According to PET-OMAD-S (machine-learned potential), GaIn5N6 (P31m) (+3% uniaxial strain along [1-100], other dimensions held) has a strain energy of 8.824 meV atom⁻¹ and a σ_uniaxial (tensile > 0) of 6.279 GPa.

At the MACE-MPA-0 (machine-learned potential) level, tetragonal SRO (I4/mcm) (+1.5% biaxial strain in the (110) plane) shows a strain energy of 4.382 meV atom⁻¹ and an average of the two in-plane principal stresses (tension taken as positive) of 3.684 GPa.

At the GFN1-xTB (tight binding) level, ordered Ge0.75Si0.25 (P-4m2) (-0.75% uniaxial strain along [100]) shows a strain energy of 0.420 meV atom⁻¹ and a σ_uniaxial (tensile > 0) of -0.755 GPa.

According to PET-OMAD-S (machine-learned potential), tantalum phosphide (I41md) (-3% uniaxial strain along [100]) has a strain energy of 10.49 meV atom⁻¹ and a σ_uniaxial (tensile > 0) of -7.329 GPa.

At the SevenNet-l3i5 (machine-learned potential) level, MnCrNb2P2 (Pmn21) (+1.5% shear strain between [100] and [010]) shows a strain energy of 1.207 meV atom⁻¹ and a σ_shear of 1.880 GPa.

At the CHGNet 0.3.0 (machine-learned potential) level, a free-standing 2D crystal of ordered Sb2Se1.5Te1.5 (+4.5% biaxial strain in its plane) shows a strain energy of 6.229 meV atom⁻¹ and a mean normal membrane stress (tension positive) of 0.557 N/m.

According to PET-MAD-S 1.6+D3(BJ) (machine-learned potential), GeSi4C5 (I-4) (-1% uniaxial strain along [110]) has a strain energy of 1.174 meV atom⁻¹ and a σ_uniaxial (tensile > 0) of -3.607 GPa.

At the PET-OMat-S (machine-learned potential) level, Hf5CN4 (I4/mmm) (-1.5% uniaxial strain along [110]) shows a strain energy of 4.277 meV atom⁻¹ and a σ_uniaxial (tensile > 0) of -7.911 GPa.

At the PBE+D3(BJ) level, 2H-tin disulfide (P-3m1) (-3% uniaxial strain along [11-20], other dimensions held) shows a strain energy of 8.574 meV atom⁻¹ and a σ_uniaxial (tensile > 0) of -4.218 GPa.

According to EAM (force field), Au5Ag2 (R-3m) (+1.5% biaxial strain in the (0001) plane) has a strain energy of 4.426 meV atom⁻¹ and an average of the two in-plane principal stresses (tension taken as positive) of 2.693 GPa.

According to Stillinger-Weber (force field), CdHgS2 (R3m) (+1% uniaxial strain along [11-20]) has a strain energy of 0.680 meV atom⁻¹ and a σ_uniaxial (tensile > 0) of 0.865 GPa.

According to LDA, wurtzite indium arsenide (+1.2% biaxial strain in the (11-20) plane) has a strain energy of 2.522 meV atom⁻¹ and an average of the two in-plane principal stresses (tension taken as positive) of 1.285 GPa.

According to LDA, a free-standing 2D crystal of GeSb2Se4 (+2% biaxial strain in its plane) has a strain energy of 6.022 meV atom⁻¹ and a mean normal membrane stress (tension positive) of 2.391 N/m.

At the SevenNet-0 (machine-learned potential) level, cubic Na3SbSe4 (I-43m) (-2.4% biaxial strain in the (001) plane) shows a strain energy of 3.203 meV atom⁻¹ and an average of the two in-plane principal stresses (tension taken as positive) of -0.811 GPa.

According to bond-order (force field), ordered CdSe0.5Te0.5 (P3m1) (-1% uniaxial strain along [1-100]) has a strain energy of 0.278 meV atom⁻¹ and a σ_uniaxial (tensile > 0) of -0.406 GPa.

At the PET-OMAD-S (machine-learned potential) level, Ga2Ca5As6 (Pbam) (-2.4% biaxial strain in the (100) plane) shows a strain energy of 10.61 meV atom⁻¹ and an average of the two in-plane principal stresses (tension taken as positive) of -3.140 GPa.